orthorhombic LiCaN [Pna2$_{1}$, no. 33], element: Li / r²SCAN, harmonic / RMS displacement of Li along one axis at 298 K (r2SCAN) 0.123 Å